formula, space group, case, method, remark, result
PdAu2Sn6, C2/m, "(100) surface, 10.1 Å film", vdW-DF-cx, -, work function 4.22 eV
Sn2Ge5Se2Te5, "Cm, monoclinic", "Sb at the Se position (SbSe) (next to 6 Ge), 1 in every 6 substituted", MS2, doubtful: it includes the strain energy of another functional's geometry, substitution energy 0.87 eV
TaCo6Si6, "P6/mmm, hexagonal", "(10-11) slab, 7.3 Å thick", HSE06, doubtful: it includes the strain energy of another functional's geometry, surface energy 2.44 J/m²
ZrTiSi, "I4/mmm, tetragonal", "(001) slab, 7.3 Å thick", PBEsol, -, surface energy 1.96 J/m²
W2VSe6, Cm, -, vdW-DF2, -, density of states within about 0.4 eV of the Fermi level 0.408 states/eV per atom
Fe2Pt, "Pnma, orthorhombic", "neutral Pt monovacancy (VPt), 24-site supercell", r²SCAN+rVV10, -, density of states within about 0.4 eV of the Fermi level 0.685 states/eV per atom; spin polarisation near the Fermi level -61.07 %; net spin moment of the cell 50.67 μB; largest spin moment on one atom 3.196 μB
Pd3AsSe, "C2/m, monoclinic", "(001) slab, 12.8 Å thick", HSE06, -, work function 4.92 eV
Mg2SiO4, "I-42d, tetragonal", "neutral O monovacancy (VO), 56-atom supercell, referenced to the pure elements", r²SCAN+D3(BJ)-ATM, -, defect formation energy 6.47 eV
InAuSb2, "P3m1, trigonal", "(11-20) slab, 6.4 Å thick", r²SCAN, -, electron affinity 4.67 eV
Pd3Au, I4/mmm, "(100) surface, 7.9 Å film", LDA, -, work function 5.66 eV
Ti5WRu6, Immm, "(001) surface, 12.9 Å film", HSE06, -, work function 4.65 eV
Fe2PdNi2, "P4/mbm, tetragonal", "(100) slab, 6.7 Å thick", r²SCAN, -, net moment 1.61 μB per atom